Calculated properties

According to RPBE, Sn-doped Σ7 (321)[$\bar{1}$11] symmetric tilt grain boundary in bcc Mo (1 solute atom per 0.93 nm²) (remark: the same calculation in r2SCAN missed its lab check) has a lowest segregation energy, referenced to a substitutional site in bulk Mo (negative values favour segregation) of -0.91 eV.